Q: What does PBEsol give for KCa3Pd8 (space group R3m)?
A: The 300 K nanowire resistivity for a square cross section 8 nm on a side is 40.2 micro-ohm cm.

Task: estimate the PBEsol result for TiVC2 (space group R-3m).
Answer: 300 K nanowire resistivity for a square cross section 8 nm on a side 35.1 micro-ohm cm

Q: What does PBEsol give for NiBe2 (space group Fddd)?
A: The 300 K nanowire resistivity for a square cross section 8 nm on a side is 17.6 micro-ohm cm.

Q: What does PBEsol give for ZrTa2C3 (space group P-3m1)?
A: The 300 K nanowire resistivity for a square cross section 8 nm on a side is 30.5 micro-ohm cm.